## O3-NaRhO2, point defect H_i^×, 28-atom cell, from the pure elements
PBE results
remark: doubtful: it includes the strain energy of another functional's geometry
ΔE_f: 1.6 eV

## zincblende SiC
PBE results
remark: doubtful: it includes the strain energy of another functional's geometry
ΔH_f: -0.3 eV atom⁻¹
lab value: formation enthalpy = -62.7 kJ/mol, or -0.325 eV/atom (3C, 298 K)

## trigonal ScInGa2O6 (space group P-3m1), (10-10) face, 8.6 Å film
PBEsol results
γ_surf: 1.0 J/m2

## BiSb3S3Te3, Mg substituting for Sb (site 2 of 3) in a sheet, 1 in 6
PBEsol results
energy of substitution: -1.1 eV

## trigonal Ge5C (space group P3m1), point defect V_C^×, 24-atom cell
r2SCAN results
average outward movement of the atoms coordinating the defect site: -0.208 Å
maximum change in position of a host atom: 1.245 Å

## In3As2Sb (space group P1), neutral As-on-Sb antisite (site 2 of 2), 24-atom cell
HSE06 results
theoretical ε(lowest unoccupied) − ε(highest occupied): 0.019 eV

## tetragonal CoAu (space group P4/mmm)
PBE results
density of states within about 0.4 eV of the Fermi energy: 1.226 states/eV per atom
spin polarization near the Fermi level: -76.26 %
maximum atom-resolved spin moment: 1.716 μ_B

## cubic Al3InAs4 (space group P-43m)
LDA results
ΔH_f: -0.4 eV atom⁻¹